DFT results

* W on Ga's site with added H near the interface of amorphous SiO2 on amorphous InGaZnO4 (model 2), 6.8 Å into the amorphous InGaZnO4 from interface 1: HSE (remark: one site in one model; includes a wider rearrangement of the stack; binding against interstitial H probably comes from the glass's unlike sites, not an attraction; an unsure charge correction; not checked against measurements) binding energy (positive if bound) relative to interstitial H 5.0 Å into the amorphous InGaZnO4, Fermi level at mid-gap of amorphous InGaZnO4 0.78 eV
* helium–antimony neutral-atom pair in isolation, lowest electronic state found, spin-unrestricted: scalar-relativistic r²SCAN net number of unpaired electrons at 0.8 Å 1, net number of unpaired electrons at 0.9 Å 1, net number of unpaired electrons at 1 Å 1, net number of unpaired electrons at 1.1 Å 1, net number of unpaired electrons at 1.2 Å 1, net number of unpaired electrons at 1.3 Å 1
* fragmentation of the vapor-phase pyridine complex MoO2Cl2(C5H5N) on electron capture into O⁻ and MoOCl2(C5H5N), py: pyridine: PBE0-D3(BJ)//ωB97X-D3(BJ) (remark: not checked against measurements; a ground state's spin is unsure) thermodynamic energy threshold E_thr at 0 K 3.94 eV
* first transition state in the aqueous oxidation of the Si-Si bond of SiH2(SiH3)-SiH3 (a cluster model of silicon) by H2O2 with F⁻, 3 further explicit waters, etchant at 1 mol/L, its parts already together, multistep oxidation; at this point: Si-O forms and 2 H transfers: B3LYP-D4/C-PCM Si–Si distance to the leaving group 2.349 Å, unsigned wavenumber of the imaginary mode 116 cm^-1
* adsorbed CH3CO on Rh(211): RPBE//rev-vdW-DF2 (remark: the same calculation in rev-vdW-DF2 missed its lab check) energy of formation from CH4(g), H2O(g) and H2(g) 2.00 eV
* lone Cu adatom on a single pseudomorphic Cu layer supported on Ir(111): transition-state theory on PBEsol with r²SCAN+rVV10's prefactor (remark: not checked against measurements; the added element's arrangement is assumed; only a scale, as the barrier is under 3 kT) per-path rate constant for hopping in the lowest-barrier direction at 250 °C 2.1e+11 s⁻¹, per-path rate constant for hopping in the lowest-barrier direction at 400 °C 3.6e+11 s⁻¹
* TiSi2 (Cmcm, No. 63), randomly distributed Ti vacancies, 12.1 per 100 lattice sites, or 36% of the Ti sites: GGA-PBEsol (remark: a cell changed shape, which a film might not allow) d_min(Ti–Ti) 2.95 Å, shortest Ti–Si distance 2.46 Å, d_min(Si–Si) 2.32 Å
* monoclinic Ga2O3, migration of the N_O–V_O pair, path: the lowest for long-range travel along one line, charge +1: r²SCAN (remark: a rival form or path lies close; not checked against measurements) lowest eigenvalue of the saddle-point elastic dipole tensor relative to the orientation-averaged ground state (positive for lattice expansion) -4.8 eV, intermediate principal component of the activation elastic dipole, saddle point minus orientation-averaged ground state (positive if it expands the crystal) -0.6 eV, largest principal value of the saddle-point elastic dipole tensor relative to the orientationally averaged ground-state dipole tensor (positive for lattice expansion) 3.2 eV
* ordered Hf0.5Zr0.5O2 (P-1, No. 2), Br at the O position (Br_O), an ordered alloy, on the 2i site with 1 Hf + 2 Zr + 1 O neighbours at a mean 2.20 Å: HSE (remark: the host's gap may be too narrow; this method missed its lab check) charge-state transition level (0/1+) referenced to the VBM 4.90 eV, charge-state transition level (0/1+) under the CBM 0.55 eV
* Ta(110) with 0.8 F per nm² on its terrace, etch step *TaOF2 + *F → TaOF3(g) (the Ta is an adatom, and takes F from the terrace), 1.23 nm² cell: r²SCAN+rVV10 (remark: not checked against measurements; a higher saddle may lie on the way; its electronic state is in doubt) activation barrier 0.69 eV, reverse activation energy from the adsorbed products 0.21 eV
* rutile TiO2 (P42/mnm), F on O's site, charge 0, spin 1/2, about Cs symmetry, nucleus: Ti with 6 O at 1.91 to 2.03 Å, 3.54 Å from the atom with the most spin: DD-PBE0 on HSE06 geometries net spin within the atom's Voronoi cell 0.023 electrons
* three-step thermal ALD of Al3Ti with Ti(CH3)Cl3, AlI3 and H2 pulses, in that order, on Al-terminated Al3Ti(110), doses: 10 Pa for 2 s then 100 Pa for 10 s then 100 Pa for 10 s, with 5 s purges: a mean-field microkinetic model on rev-vdW-DF2 (worse than guessing on published processes) (remark: this model missed its lab check; the model has no sink for the precursor's carbon, so any that stays limits growth; saturation is unsure, as dense layers rebuild the surface; no growth of Al3Ti, with solid TiC favoured; that may be false, as this functional puts deposition too far uphill) net growth per cycle (GPC) of Al at 200 °C 0.00 atoms/nm², net growth per cycle (GPC) of Ti at 200 °C 0.00 atoms/nm²
* gaseous Re(OH)3, name: trihydroxorhenium: binary-encounter-Bethe (BEB) theory on Hartree-Fock orbitals with an ωB97M-V threshold (remark: not checked against measurements; Hartree-Fock's electronic state may differ from DFT's) total ionisation cross section σ_ion for 8 eV electrons 0.0177 Å², total ionisation cross section σ_ion for 10 eV electrons 0.270 Å², total ionisation cross section σ_ion for 12 eV electrons 0.702 Å², total ionisation cross section σ_ion for 15 eV electrons 1.47 Å², total ionisation cross section σ_ion for 20 eV electrons 3.33 Å², total ionisation cross section σ_ion for 30 eV electrons 6.40 Å²
* elementary step CCO* + * → CO* + C* on Ru(10-11): harmonic transition-state theory on rev-vdW-DF2 (remark: this method missed its lab check on barriers) log10 kf(200 °C) in s⁻¹ 8.1, log10 kf(300 °C) in s⁻¹ 8.9, log10 kf(400 °C) in s⁻¹ 9.5, log10(k_rev/s⁻¹) at 300 °C, per site at unit coverages 0.1
* amorphous Si3N4 with surface densities of 4.3 NH2 and 4.3 NH per nm², reaction Mo(CO)6 → MoC6O6(NH2)* (in which the surface's Si-N bond parts, with what it took from the surface in brackets) at a full inhibitor layer of CF3COOH (bound by CF3COOH + NH2* → C2O2F3* + NH3; 3.4 per nm²), less one molecule per cell,, 1.16 nm² cell: r²SCAN+rVV10 (remark: not checked against measurements; its edge-sharing tetrahedra may be unusually reactive; one patch of a glass that a learned potential made; the slab has a lower form) ETS relative to the separated reactants 1.42 eV, energy barrier with respect to the adsorbed state 2.11 eV, change in transition-state energy due to the inhibitor (inhibited − uninhibited, most favorable site on each) 0.42 eV, energy change of reaction from isolated reactants to adsorbed products -0.37 eV
* Al at the Σ13 (510)[001] symmetric tilt grain boundary in fcc Cu, one solute atom per 0.98 nm²: GGA-PBEsol (remark: only its sign in r2SCAN was checked against measurements) Rice-Wang ΔW_sep per solute, no solute migration to a better surface site after cleavage (< 0 embrittling) 0.15 eV
* gas-phase reaction ZnCpMe → ZnCp + Me: PBE0-D3(BJ) initial-state Zn-C bond length for the ligand that is lost 1.927 Å, total bond order to the leaving ligand (Wiberg-Mayer analysis) 0.75, compliance-based force constant of the bond that breaks 231 N/m, net Bader charge on the leaving group in the reactant -0.35 e, ΔE_elec for dissociation into unrelaxed fragments 340 kJ mol⁻¹
* Zr(OMe)4 adsorbed on hydroxylated α-Al2O3(0001), with 15.3 bridging OH per nm², coverage 0.73 per nm², intact: r²SCAN+rVV10 Bader charge on the adsorbate (net, positive for electron loss) -0.03 e, ΔE_vac on adsorption 0.60 eV
* isolated slab with 8 metal-atom layers built from bulk P42/nmc ZrO2 in the (112) orientation, indexed on a 3.6 × 3.6 × 5.2 Å cell, with 1 HF taken up on each face per 37 Å² cell: r²SCAN+rVV10 (remark: not checked against measurements; it may have no barrier to the lower form; sensitive to the arrangement of H; only metastable) absolute difference in E_vac between the top and bottom surfaces 0.00 eV, shift in bulk-based ionization potential from the bare-slab value (averaged over both surfaces) 2.39 eV
* amorphous indium gallium zinc oxide with an atomic ratio of In:Ga:Zn = 1:2:1, O atom (neighbours Ga at 1.86 Å (which has 5 O), Zn at 1.88 Å (4 O), In at 2.20 Å (5 O); 3.08 Å from the defect) at an O vacancy (charge 0; the missing O was bonded to 3 In; nearest metals In at 1.8 Å, In at 2.0 Å, In at 2.6 Å, Ga at 3.4 Å and Ga at 4.0 Å): r²SCAN (remark: such values missed their lab check; a learned potential made the glass; includes a lasting rearrangement of the glass) electric quadrupole coupling constant C_Q of the O-17 nucleus 3.73 MHz, EFG tensor asymmetry 0.82
* dissociative electron attachment to gas-phase TaO2 yielding TaO⁻ + O: PBE0-D3(BJ)//ωB97X-D3(BJ) (remark: not checked against measurements) thermodynamic energy threshold E_thr at 0 K 5.84 eV
* polar orthorhombic (Pca21) ZrO2 with Ti on 12.5% of the cation sites, (111) film at 0% biaxial strain, one quasi-random Zr28Ti4O64 cell: r²SCAN+rVV10 (remark: not checked against measurements) mean static k value at fixed strain 30.9, low-frequency dielectric constant along the growth direction at constant strain 29.3, one third of the trace of the optical dielectric tensor 5.27, clamped static relative permittivity along a (long axis) 23.9, low-frequency dielectric constant along [010], clamped cell 32.9, static dielectric constant along the polar c axis at fixed strain 35.8
* CH3NCH2* → CH3NCH* + H* on the N-terminated ε-TaN(10-11) surface: RPBE//rev-vdW-DF2 (remark: not checked against measurements) reaction energy with each species adsorbed separately -0.63 eV
* Mo(110) (clean surface), butanal adsorbed, 1.12 nm² cell: transition-state theory on optB88-vdW//r²SCAN+rVV10 (remark: not checked against measurements) Arrhenius E_des for intact molecular desorption at 250 °C 2.24 eV, log10 of the molecular desorption rate constant in s⁻¹ at 150 °C -8.0, log10 of the molecular desorption rate constant in s⁻¹ at 250 °C -2.9, log10 of the molecular desorption rate constant in s⁻¹ at 350 °C 0.6, log10 of the molecular desorption rate constant in s⁻¹ at 450 °C 3.0